{"formula": "Ga2AsP(001)–Be interface", "xc": "r2SCAN with HSE06 band edges", "remark": "this method failed a lab check: a barrier's change between two contacts on one III–V crystal; this method failed a lab check: a barrier's change between two nitrides or other such compounds on Si or Ge", "n-type Schottky barrier [eV]": 0.930, "p-type Schottky barrier [eV]": 0.878}
{"formula": "MnP-type nickel germanide", "xc": "r²SCAN", "net magnetization [Bohr magnetons per atom]": 0.0}
{"formula": "Fm-3m LaN(100) on R-3c Al2O3(11-23)", "xc": "r2SCAN+rVV10", "interfacial work of separation [J/m^2]": 2.20, "shortest nearest-neighbor distance across the interface [Å]": 1.82, "interface dipole potential step ΔV [eV]": -0.721}
{"formula": "C2/c Li3TaO4(001) on Fm-3m LaN(100)", "xc": "r2SCAN+rVV10 with HSE06 band edges", "valence band offset of Li3TaO4 with respect to LaN [eV]": -3.25, "conduction band offset of Li3TaO4 with respect to LaN [eV]": 2.26}
{"formula": "MgGeAs2(110)/Li2S(111)", "xc": "r2SCAN+rVV10 with HSE06 band edges", "valence band offset of MgGeAs2 with respect to Li2S [eV]": 0.666, "conduction band offset of MgGeAs2 with respect to Li2S [eV]": -2.15}
{"formula": "ZrMo2(111)/SrSi6N8(010) interface", "xc": "r2SCAN+rVV10", "remark": "this method failed a lab check: work of separation", "interfacial work of separation [J/m^2]": 3.32}
{"formula": "cubic GeTe(110)/Ge(100), coincidence cell 4", "xc": "r2SCAN+rVV10 with HSE06 band edges", "valence band offset of GeTe with respect to Ge [eV]": 0.119, "conduction band offset of GeTe with respect to Ge [eV]": -0.270}
{"formula": "Sn(100)/Cu2ZnGeSe4(001) interface, coincidence cell 2", "xc": "r2SCAN+rVV10", "remark": "this method failed a lab check: work of separation", "interfacial work of separation [J/m^2]": 0.685}
{"formula": "LuRh2(110) on a c-BN(110) substrate", "xc": "r2SCAN+rVV10 with HSE06 band edges", "remark": "this method failed a lab check: a barrier's change between two metals on one substrate", "n-type Schottky barrier [eV]": 2.83, "p-type Schottky barrier [eV]": 2.96}
{"formula": "CuAlSe2(101)/SrCaSi(100)", "xc": "r2SCAN+rVV10 with HSE06 band edges", "valence band offset of CuAlSe2 with respect to SrCaSi [eV]": -0.608, "conduction band offset of CuAlSe2 with respect to SrCaSi [eV]": 0.860}
{"formula": "CuAl(11-2)/NiAs(10-10) interface", "xc": "r2SCAN+rVV10", "interfacial work of separation [J/m^2]": 1.99, "shortest nearest-neighbor distance across the interface [Å]": 2.39, "work function difference (CuAl minus NiAs) [eV]": -0.708}
{"formula": "β-Ga2O3/β-Al0.25In0.25Ga1.5O3 on β-Ga2O3(010)", "xc": "a dielectric-dependent hybrid + spin-orbit coupling", "remark": "this method failed a lab check: barrier for holes", "valence band offset of β-Ga2O3 with respect to β-Al0.25In0.25Ga1.5O3 [eV]": -0.0284}
{"formula": "Al-terminated 211 MAX-structured V2AlC(0001)/Al3Sc(111) interface", "xc": "r2SCAN+rVV10", "interfacial work of separation [J/m^2]": 2.47, "Wad (capped at 2γ_metal) [J/m^2]": 2.47, "equilibrium contact angle [degrees]": 49.8, "equilibrium interfacial distance d0 [Å]": 2.41}
{"formula": "RbI(100)/NaN3(01-12)", "xc": "r2SCAN+rVV10 with HSE06 band edges", "valence band offset of RbI with respect to NaN3 [eV]": 0.366, "conduction band offset of RbI with respect to NaN3 [eV]": -0.264}
{"formula": "WSi2N4/WSe2 heterobilayer", "xc": "r2SCAN+rVV10 with HSE06 band edges", "remark": "this method failed a lab check: barrier for holes", "valence band offset of WSe2 with respect to WSi2N4 [eV]": 0.492}
{"formula": "CaTiO3(100)/Si2N2O(110)", "xc": "r2SCAN+rVV10 with HSE06 band edges", "valence band offset of CaTiO3 with respect to Si2N2O [eV]": -0.862, "conduction band offset of CaTiO3 with respect to Si2N2O [eV]": -3.59}